First-principles data

Mo<sub>3</sub>Rh<sub>2</sub>Ni in P-6m2; vdW-DF-cx; near-Fermi-level density of states (DOS, window half-width ≈ 0.2 eV) 0.979 states/eV per atom
AgCdAsS4 in I-4; DFT-r2SCAN; effective mass of electrons 0.33 m₀